DFT results

We ran DFT (PBE) on the (100) surface of AlCu (C2/m) (17.3 Å film) and found that its mean distance to the closest neighbouring atom is 2.582 angstrom, its film thickness measured between the outermost atomic centers is 15.15 angstrom and its shortest interatomic distance is 2.569 angstrom.
When the pyrite-type PdSe2 (001) surface (6.2 Å film) is calculated with DFT (PBE), the mean distance to the closest neighbouring atom is 2.489 angstrom, the film thickness measured between the outermost atomic centers is 4.843 angstrom and the shortest interatomic distance is 2.458 angstrom.
We ran DFT (PBEsol) on the (100) surface of WMo3C4 (Imm2) (4.3 Å film) and found that its mean distance to the closest neighbouring atom is 2.065 angstrom, its film thickness measured between the outermost atomic centers is 2.686 angstrom and its shortest interatomic distance is 2.026 angstrom.
We ran DFT (r2SCAN) on the (010) surface of TiRuO4 (Cmmm) (13.2 Å film) and found that its mean distance to the closest neighbouring atom is 1.909 angstrom, its film thickness measured between the outermost atomic centers is 12.54 angstrom and its shortest interatomic distance is 1.801 angstrom.
We ran DFT (PBEsol) on an isolated sheet of W2Mo2Te5Se3 and found that its mean distance to the closest neighbouring atom is 2.599 angstrom, its vertical distance between the top and bottom atoms is 3.753 angstrom, its unit-cell edge length a is 6.804 angstrom, its cell length b is 6.807 angstrom, its average distance d_avg from Te to the 3 nearest atoms is 2.708 angstrom and its average distance d_avg from Se to the 3 nearest atoms is 2.527 angstrom.
When the Li2TaNbO6 (11-20) surface (R-3) (5.2 Å film) is calculated with DFT (PBE) (remark: doubtful: the cells may differ in a second way, such as a distortion that only some of them made, so their differences needn't come from the stated change), the mean distance to the closest neighbouring atom is 1.883 angstrom, the film thickness measured between the outermost atomic centers is 4.788 angstrom and the shortest interatomic distance is 1.781 angstrom.
We ran DFT (PBEsol) on the YAlO3 (11-20) surface (R-3c) (7.9 Å film) and found that its mean distance to the closest neighbouring atom is 1.926 angstrom, its film thickness measured between the outermost atomic centers is 7.127 angstrom and its shortest interatomic distance is 1.819 angstrom.
We ran DFT (PBEsol) on the B2 FeRh (110) surface (4.2 Å film) and found that its mean distance to the closest neighbouring atom is 2.500 angstrom, its film thickness measured between the outermost atomic centers is 2.119 angstrom and its shortest interatomic distance is 2.500 angstrom.